Computed values

compound & space group & method & G [GPa] & tensile modulus [GPa] \\
\hline
tetragonal ZnTcTi$_{3}$ & I4mm & r²SCAN & 62 & 163 \\